Computed values

crystal; symmetry; case; method; remark; result
LaCu2P2; I4/mmm, No. 139; (101) facet, d_slab = 11.0 Å; EV93; -; D(E) averaged from about 0.2 eV below to about 0.2 eV above E_F 0.338 states/eV per atom
LiMgN; F-43m; (110) surface, 3.5 Å film; DFT-PBEsol; -; electron affinity χ 2.29 eV
TaNb2MoC2; P3m1; Si substituting for C (next to 6 Nb), 1 in 8; r2SCAN+SOC; doubtful: it includes the strain energy of another functional's geometry; substitution energy E_sub 3.74 eV
Ti2Ta2Ge3Si5; C2, No. 5; arsenic substituting for silicon (next to 4 Ge, 5 Si, 3 Ta and 2 Ti), sublattice concentration 1/10; DFT-r2SCAN; -; substitution energy E_sub 0.35 eV
Y3MoC3; Cmcm; La substituting for Y (site 1 of 2), 16.7% La; DFT-PBEsol; -; D(E) averaged from about 0.4 eV below to about 0.4 eV above E_F 0.399 states/eV per atom
PuOI; P4/nmm, No. 129; -; DFT-HSE06; -; total magnetic moment per atom 1.67 μB per atom
SiAsS; P-1, No. 2; freestanding sheet, 4L; HSE03; doubtful: the cell may not be fully relaxed; E_vac − E_VBM 5.57 eV
InSbSe; -; tellurium substituting for antimony (site 2 of 2) in a sheet, sublattice concentration 1/12; DFT-r2SCAN; doubtful; work function Φ 3.73 eV